Computed values

formula & system & theory & remark & A$_{iso}$(⁶⁹Ga) [MHz] & b(⁶⁹Ga) (axial hf term, A∥ = a + 2b) [MHz] \\
\hline
gallium(III) nitride (GaN) & Ru$_{\mathrm{Ga}}$ center, charge +2, spin 1/2, about Cs symmetry, nucleus: Ga with 4 N at 1.92 to 2.05 Å, 3.24 Å from the atom with the most spin, mean of 2 alike & HSE & the isotropic part lacks core polarization & 29.7 & 6.83 \\